DFT results

| Compound | Case | Method | Remark | Result |
|---|---|---|---|---|
| (101) surface of α-cristobalite SiO2 with 4.9 Si–H bonds per nm² | reaction aniline → NHPh* + H* (by N-H scission, opening one of the surface's Si-O bonds), in-plane cell area 1.63 nm², pressure of the gas 10 Pa | transition-state theory on HSE06-D3(BJ)//r2SCAN+rVV10 | r2SCAN+rVV10 missed its lab check on sticking probabilities; the product can fall back, so it assumes a further step that takes 1 s; with estimated vibrations | log10 of the net rate per site in s⁻¹ at 150 °C, ignoring competing reactions -24.2; log10 of the net rate per site in s⁻¹ at 250 °C, ignoring competing reactions -22.2; log10 of the net rate per site in s⁻¹ at 350 °C, ignoring competing reactions -20.8; log10 of the net rate per site in s⁻¹ at 450 °C, ignoring competing reactions -19.8 |
| clean W(110) surface | reaction Zr(NMe2)4 → C8H23N4Zr* + H* (by C-H scission; Zr(NMe2)4 = tetrakis(dimethylamido)zirconium) at a full inhibitor layer of butanethiol (bound by BuSH → C4H9* + S* + ½ H2; 2.7 per nm²), in-plane cell area 1.48 nm², pressure of the gas 10 Pa | transition-state theory on rev-vdW-DF2//r2SCAN+rVV10 | not checked against measurements; assumes that the H is carried off; with estimated vibrations | log10 of the net rate per site in s⁻¹ at 150 °C, ignoring competing reactions -6.0; log10 of the net rate per site in s⁻¹ at 250 °C, ignoring competing reactions -6.3; log10 of the net rate per site in s⁻¹ at 350 °C, ignoring competing reactions -6.4 |
| bare Ru(0001) | reaction RuCpEt(CO)2 → Ru(C5H5)Et(CO)* + CO* (RuCpEt(CO)2 = dicarbonyl(cyclopentadienyl)(ethyl)ruthenium) at a full inhibitor layer of (dimethylamino)trimethylsilane (bound by SiMe3(NMe2) → SiC5H14N* + ½ H2; 1.9 per nm²), less one molecule per cell,, 1.57 nm² cell, gas at 10 Pa | transition-state theory on rev-vdW-DF2//r2SCAN+rVV10 | not checked against measurements; the product can fall back, so it assumes a further step that takes 1 s; with estimated vibrations | log10 of the net rate per site in s⁻¹ at 150 °C, ignoring competing reactions 0.4; log10 of the net rate per site in s⁻¹ at 250 °C, ignoring competing reactions 0.6; log10 of the net rate per site in s⁻¹ at 350 °C, ignoring competing reactions 0.7 |
| amorphous Si3N4 with surface densities of 4.3 NH2 and 4.3 NH per nm² | reaction RuO4 → RuO4* (in which the surface's Si-N bond parts) at a full inhibitor layer of 2,2,6,6-tetramethyl-3,5-heptanedione (enol) (bound by Hthd + NH2* → C11H19O2* + NH3; 1.7 per nm²), in-plane cell area 1.16 nm², pressure of the gas 10 Pa | transition-state theory on r2SCAN+rVV10 | not checked against measurements; a structure isn't fully relaxed; from a constrained structure, not a true saddle; its edge-sharing tetrahedra may be unusually reactive; its electronic state is in doubt; one patch of a glass that a learned potential made; other bonds change too; the final products' energy is unknown; the slab has a lower form; with estimated vibrations | log10 of the net rate per site in s⁻¹ at 150 °C, ignoring competing reactions -35.8; log10 of the net rate per site in s⁻¹ at 250 °C, ignoring competing reactions -28.8; log10 of the net rate per site in s⁻¹ at 350 °C, ignoring competing reactions -24.0 |
| amorphous Al2O3 with 7.2 OH per 100 Å² of surface | reaction O-H* + Si3H8 → O-SiH(SiH3)2* + H2, in-plane cell area 1.11 nm², pressure of the gas 10 Pa | transition-state theory on optB88-vdW//r2SCAN+rVV10 | r2SCAN+rVV10 missed its lab check on sticking probabilities; a higher saddle may lie on the way; includes a surface proton's move; one patch of a glass that a learned potential made; other bonds change too; the slab has a lower form | log10 of the net rate per site in s⁻¹ at 150 °C, ignoring competing reactions -2.7; log10 of the net rate per site in s⁻¹ at 250 °C, ignoring competing reactions -2.5; log10 of the net rate per site in s⁻¹ at 350 °C, ignoring competing reactions -2.4; log10 of the net rate per site in s⁻¹ at 450 °C, ignoring competing reactions -2.3 |
| amorphous HfO2 with 6.7 OH per nm² | reaction O-H* + HfCpCl3 → O-HfCl3* + CpH (HfCpCl3 = trichloro(cyclopentadienyl)hafnium), 1.19 nm² cell, gas at 10 Pa | transition-state theory on optB88-vdW//r2SCAN+rVV10 | r2SCAN+rVV10 missed its lab check on sticking probabilities; one patch of a glass that a learned potential made | log10 of the net rate per site in s⁻¹ at 150 °C, ignoring competing reactions 3.0; log10 of the net rate per site in s⁻¹ at 250 °C, ignoring competing reactions 4.0; log10 of the net rate per site in s⁻¹ at 350 °C, ignoring competing reactions 4.1; log10 of the net rate per site in s⁻¹ at 450 °C, ignoring competing reactions 4.0 |
| clean Cu(111) surface | reaction HfCp(OMe)3 → C8H13HfO3* + H* (by C-H scission; HfCp(OMe)3 = (cyclopentadienyl)trimethoxohafnium), in-plane cell area 0.88 nm², pressure of the gas 10 Pa | transition-state theory on optB88-vdW//r2SCAN+rVV10 | r2SCAN+rVV10 missed its lab check on sticking probabilities; assumes that the H is carried off; crowded by its periodic images; with estimated vibrations | log10 of the net rate per site in s⁻¹ at 150 °C, ignoring competing reactions -7.6; log10 of the net rate per site in s⁻¹ at 250 °C, ignoring competing reactions -6.9; log10 of the net rate per site in s⁻¹ at 350 °C, ignoring competing reactions -6.4; log10 of the net rate per site in s⁻¹ at 450 °C, ignoring competing reactions -6.1 |
| amorphous TiO2 with 4.1 OH per 100 Å² of surface | reaction C5H13O3Si* + H2O → C5H14O3Si + OH* at a full inhibitor layer of trimethoxy(propyl)silane (bound by Si(nPr)(OMe)3 + H* → SiC5H13O2* + CH4O; 2.0 per nm²), in-plane cell area 1.46 nm², pressure of the gas 10 Pa | transition-state theory on HSE06-D3(BJ)//r2SCAN+rVV10 | r2SCAN+rVV10 missed its lab check on layers' densities and losses; one patch of a glass that a learned potential made; the loss may only thin the layer; the reference surface relaxed to a lower form; with estimated vibrations | log10 of the net rate per site in s⁻¹ at 150 °C, ignoring competing reactions -9.8; log10 of the net rate per site in s⁻¹ at 250 °C, ignoring competing reactions -6.4; log10 of the net rate per site in s⁻¹ at 350 °C, ignoring competing reactions -4.2; log10 of the net rate per site in s⁻¹ at 450 °C, ignoring competing reactions -3.0 |
| clean Mo(110) surface | reaction ZnEt2 → C4H9Zn* + H* (by C-H scission; ZnEt2 = diethylzinc) at a full inhibitor layer of aniline (bound by aniline → C6H6N* + ½ H2; 2.6 per nm²), in-plane cell area 1.54 nm², pressure of the gas 10 Pa | transition-state theory on optB88-vdW//r2SCAN+rVV10 | not checked against measurements; assumes that the H is carried off; its electronic state is in doubt; the inhibitors move aside, over an unknown barrier; with estimated vibrations | log10 of the net rate per site in s⁻¹ at 150 °C, ignoring competing reactions -18.7; log10 of the net rate per site in s⁻¹ at 250 °C, ignoring competing reactions -15.1; log10 of the net rate per site in s⁻¹ at 350 °C, ignoring competing reactions -12.6 |
| bare TiN(100) | reaction [C4H9S]* + WCl5 → Cl* + [C4H9S]WCl4 at a full inhibitor layer of butanethiol (bound by BuSH → C4H9S* + ½ H2; 5.6 per nm²), 1.78 nm² cell, gas at 10 Pa | transition-state theory on r2SCAN+rVV10 | not checked against measurements; from a constrained structure, not a true saddle; in the adsorbed product the ligand only bridges to the surface; other bonds change too; the reference layer relaxed to a lower form; the top may be a constrained point on the way into the layer; with estimated vibrations | log10 of the net rate per site in s⁻¹ at 250 °C, ignoring competing reactions -21.2; log10 of the net rate per site in s⁻¹ at 400 °C, ignoring competing reactions -16.7; log10 of the net rate per site in s⁻¹ at 550 °C, ignoring competing reactions -13.8 |
| hydroxylated monoclinic ZrO2(-111), with 4.5 bridging OH per nm², carrying the product of O-H* + MoO2Cl2 → O-MoO2Cl* + HCl | reaction MoO2Cl* + H2 → MoHOCl(OH)*, in-plane cell area 1.33 nm², pressure of the gas 10 Pa | transition-state theory on optB88-vdW//r2SCAN+rVV10 | not checked against measurements; the precursor's own reaction is doubtful; the product can fall back, so it assumes a further step that takes 1 s; with estimated vibrations | log10 of the net rate per site in s⁻¹ at 150 °C, ignoring competing reactions -18.8; log10 of the net rate per site in s⁻¹ at 250 °C, ignoring competing reactions -17.4; log10 of the net rate per site in s⁻¹ at 350 °C, ignoring competing reactions -16.5; log10 of the net rate per site in s⁻¹ at 450 °C, ignoring competing reactions -15.8 |